Formula  Symmetry  Functional  Bulk modulus K [GPa]
CuSr  #194  r²SCAN  26